Formula  Symmetry  Theory  Result
HfS3  P63/mmc  r²SCAN+rVV10  net magnetic moment 0.00 μB/atom
AgIrF8  P4/nmm  PBE  largest atomic moment 1.14 μB; magnetisation 0.00 T; size of the spin polarisation at Fermi level 0.0 %; lead of parallel spins over the best other order -3 meV per magnetic atom
Pd₃O₄  No. 223  PBE  net magnetic moment 0.08 μB/atom
CsLaAuSb  No. 160  r²SCAN+rVV10  density 6.05 g/cm³; cohesive energy 3.60 eV/atom